DFT results

Q: What does r²SCAN+rVV10 give for the Zr(0001)/w-Al<sub>0.75</sub>Y<sub>0.25</sub>N(0001)/Zr(0001) junction in short circuit (monodomain ordered-alloy slab of 8 cation planes, minority cations forming zigzag chains, hcp Zr strained to be commensurate with the slab) (remark: not checked against measurements)?
A: The bulk ⟨Δz⟩ (mean out-of-plane polar cation–anion offset) is 0.57 Å.

Task: estimate the r²SCAN+rVV10 result for a shorted capacitor of polar (Pca21) Hf0.5Zr0.5O2 (111) between Pt(111) electrodes (6 cation planes thick, ordered alloy, fcc Pt strained to fit the film, abrupt single-domain model, polarization counted from cubic fluorite, with Y in place of all the outermost cations and 1/2 O removed for each outermost cation at its top interface, polarized toward the top interface) (remark: not checked against measurements).
Answer: bulk ⟨Δz⟩ (mean out-of-plane polar cation–anion offset) 0.17 Å

Task: estimate the r²SCAN+rVV10 result for a short-circuited TiN(111)/Al<sub>0.67</sub>Sc<sub>0.33</sub>N(0001)/TiN(111) capacitor with a wurtzite film and Ti-terminated electrodes (8 cation planes thick, ordered alloy with zigzag chains of the rarer cation, rock-salt TiN strained to fit the film, abrupt single-domain model, with 1/3 N removed and 1/3 O added for each outermost cation at its top interface, polarized toward the top interface) (remark: not checked against measurements).
Answer: bulk ⟨Δz⟩ (mean out-of-plane polar cation–anion offset) 0.50 Å

Q: What does r²SCAN+rVV10 give for a shorted capacitor of polar (Pca21) Hf0.5Zr0.5O2 (001) between Ta-ended TaN(111) electrodes (8 cation planes thick, ordered alloy, rock-salt TaN strained to fit the film, abrupt single-domain model, polarization counted from cubic fluorite, with 1/2 F added for each outermost cation at its top interface, polarized away from the top interface) (remark: not checked against measurements)?
A: The bulk ⟨Δz⟩ (mean out-of-plane polar cation–anion offset) is 0.29 Å.